DFT results

AgPb (Pm3̄m), (110) surface plane, 10.3 Å thin film | GGA-PBE | electron work function: 4.00 eV
ordered Hf₀.₅Zr₀.₅N (P6̄m2), (112̄0) surface plane, 9.5 Å thin film | GGA-PBEsol | electron work function: 3.79 eV
Ti₂Ag (I4/mmm), (001) surface plane, 17.9 Å thin film | r2SCAN+rVV10 | electron work function: 4.08 eV
PtNiAl3 (P3m1), (11-20) surface, 8.3 Å film | GGA-PBE | electron work function: 4.68 eV
FeCo₃ (P2/m), (001) surface plane, 8.1 Å thin film | GGA-PBEsol | electron work function: 5.18 eV
δ-WN, (112̄0) surface plane, 10.0 Å thin film | r²SCAN | electron work function: 4.46 eV; vs measured: WN (phase not stated): work function = 5 eV
rhombohedral Sb, (112̄0) surface plane, 8.8 Å thin film | WC | electron work function: 4.40 eV; vs measured: Sb (R-3m): work function = 4.56 eV (approximate, photoelectric threshold)
HfVSe₄ (C2/m), two-dimensional crystal, 1-layer | PBE+D3(BJ) | electron work function: 5.34 eV
HfZrAs2Br2 (P2/m), sheet, 2 layers | LDA | electron work function: 5.10 eV
Na (P63/mmc), (0001) surface, 12.4 Å film | GGA-PBEsol | electron work function: 3.04 eV; vs measured: Na (Im-3m): work function = 2.7 eV (polycrystal)
PtNiGeSi (P2₁/m), (010) surface plane, 7.1 Å thin film | LDA | electron work function: 4.87 eV
fcc Zn, (001) surface plane, 3.8 Å thin film | GGA-PBEsol | electron work function: 4.20 eV; vs measured: Zn (P63/mmc): work function = 4.31 eV (293 K, photoelectric threshold)